Simulation summary

At the DFT (r2SCAN) level, SiC (space group F-43m) (in hydrostatic tension) shows a hydrostatic tensile stress at a mean linear strain of 0.8% of 5.18 GPa, a hydrostatic tensile stress at a mean linear strain of 2% of 12.0 GPa, a hydrostatic tensile stress at a mean linear strain of 4% of 21.2 GPa, a hydrostatic tensile stress at a mean linear strain of 6% of 28.1 GPa, a hydrostatic tensile stress at a mean linear strain of 8% of 33.0 GPa and a hydrostatic tensile stress at a mean linear strain of 10% of 36.5 GPa.